With r2SCAN+rVV10, we obtain for Sb substituting for Ge (Sb_Ge) (site 2 of 2) in Ge2Bi2Te5 [R3m] (1-in-8 replacement) a substitution energy of 0.43 eV. With PET-OMAD-S (machine-learned potential), we obtain for ordered Ga0.5Al0.25In0.25As0.5Sb0.5 [C2/m] a shear modulus (Hill average) of 22.54 GPa, a Young's modulus (Hill average) of 58.38 GPa, a highest zone-centre vibration of the computed cell of 332.9 cm⁻¹, an energy of mixing from GaAlAsSb and GaInAsSb in the P2/m structure of -1.854 meV/atom, a Poisson's ratio (Hill average) of 0.295 and a Vickers hardness (empirical estimate) of 3.403 GPa. Calculations on S substituting for O (4-fold site) in NaBa2Ta3O9 [P-3m1] (1 in 18) with HSE06 yield a density of states within about 0.4 eV of the Fermi level of 0.181 states/eV per atom. With HSE06, we obtain for F substituting for O (F_O) in Au5Rb7O2 [Immm] (1-in-4 replacement) (remark: doubtful: it includes the strain energy of another functional's geometry) a substitution energy of -1.35 eV. With PBEsol, we obtain for the (100) surface of AuZr2Ge2 [P4/mbm] (13.6 Å thick film) a surface energy of 1.75 J/m². Calculations on the (110) surface of SnAg [I4/m] (7.5 Å thick film) with r2SCAN yield a density of states within about 0.2 eV of the Fermi level of 0.376 states/eV per atom. Calculations on Pt5Cr [Amm2] with PBEsol+DMFT yield a largest lasting moment of a d shell in the paramagnet of 3.115 μB and a largest instantaneous moment of a d shell of 3.480 μB. With r2SCAN, we obtain for a neutral Zn monovacancy (V_Zn) (4-fold site) in ordered Mg0.5Zn1.5SiO4 [Imm2] (28-atom host supercell, chemical potentials taken from the elemental phases) a formation energy of 5.41 eV. Calculations on the (110) surface of W3Ta5 [P4/mmm] (9.1 Å thick film) with r2SCAN yield a density of states within about 0.2 eV of the Fermi level of 0.882 states/eV per atom. Calculations on AlTi3C [Pm-3m] with rev-vdW-DF2 yield a density of states within about 0.4 eV of the Fermi level of 0.702 states/eV per atom. Calculations on the (11-20) surface of ordered In0.2Al0.8P0.8As0.2 [R3m] (7.9 Å thick film) with LAK yield an ionization potential of 5.95 eV. Calculations on SnIn3Cu8 [P3m1] with HISS yield a density of states within about 0.4 eV of the Fermi level of 0.203 states/eV per atom. Calculations on a neutral Br monovacancy (V_Br) (next to 2 Mg) in MgRb2CsBr5 [Immm] (36-atom host supercell, chemical potentials taken from the elemental phases) with PET-OMat-S (machine-learned potential) yield a formation energy of 2.99 eV. Calculations on the (10-10) surface of Cu4Ag5 [P31m] (12.4 Å thick film) with r2SCAN yield a surface energy of 1.13 J/m². Calculations on Hf substituting for Ti in TiRh4Zn2Al [P4/mmm] (1 in 4) with r2SCAN+SOC yield a substitution energy of -0.13 eV. With TM, we obtain for Sn substituting for Zn (Sn_Zn) (site 2 of 2) in ordered Cd0.2Hg0.4Zn0.4Te [P1] (1-in-6 replacement) a calculated gap between filled and empty levels of 0.040 eV.